Calculated properties

compound & case & method & remark & conduction band minimum relative to the vacuum above (at 0.53 of the way from Γ to K) [eV] & share of the conduction band minimum on layer 1 from the bottom [%] & share of the conduction band minimum on layer 2 from the bottom [%] & share of the conduction band minimum on layer 3 from the bottom [%] & share of the conduction band minimum on layer 4 from the bottom [%] & share of the conduction band minimum on layer 5 from the bottom [%] \\
\hline
5-layer stack of WS2 in AbA BcB CaC AcA BaB stacking & atomic planes listed from the bottom, A/B/C for anions and a/b/c for cations & r²SCAN+rVV10 & not checked against measurements & -4.045 & 18 & 30 & 27 & 18 & 7 \\